crystal; case; theory; remark; mean bond length of chlorine with 2 cation neighbours on the positively polarised face [angstrom]; average Bader charge on Cl atoms bonded to 2 cations at the positively polarized surface [e]; mean bond length of oxygen with 2 cation neighbours on the positively polarised face [angstrom]; average Bader charge on O atoms bonded to 2 cations at the positively polarized surface [e]; mean bond length of oxygen with 3 cation neighbours on the positively polarised face [angstrom]; average Bader charge on O atoms bonded to 3 cations at the positively polarized surface [e]
Pca2_1 Hf0.5Zr0.5O2 (001) slab in vacuum (6 cation layers); c as the polar axis, Hf and Zr alternating plane by plane, 26 Å² slab cell carrying 1 added Cl⁻ on its positive face and the same number of added H⁺ on its negative face; r2SCAN+rVV10; not checked against measurements; 2.68; -0.71; 1.99; -1.27; 2.12; -1.26